Task: estimate the hybrid DFT (HSE06) result for Nb on Ga's site in wurtzite GaN in P63mc (charge 0, spin 1, about C3v symmetry, nucleus: Ga with 4 N at 1.93 to 1.96 Å, 3.32 Å from the atom with the most spin, mean of 3 alike) (remark: the isotropic part lacks core polarization).
Answer: isotropic hf interaction constant a of ⁶⁹Ga 35.3 MHz and dipolar hyperfine coupling T(⁶⁹Ga) (A∥ = A_iso + 2T) 1.52 MHz

Q: What does PBEsol on HSE06 geometries give for a Sb-for-Ga substitution (SbGa) in β-Ga2O3 (charge +1, spin 1/2, on the Ga site with 6 O at a mean 2.00 Å, about Cs symmetry, nucleus: Ga with 4 O at 1.82 to 1.86 Å, 3.37 Å from the atom with the most spin, mean of 2 alike) (remark: this charge is never the stable one; the isotropic part lacks core polarization)?
A: The isotropic hf interaction constant a of ⁶⁹Ga is 57.8 MHz and the dipolar hyperfine coupling T(⁶⁹Ga) (A∥ = A_iso + 2T) is 1.79 MHz.